Ag2SnSb (P21/m), neutral Sn-on-Ag antisite (site 2 of 2), 32-atom cell, from the pure elements | PBEsol | formation energy: 0.10 eV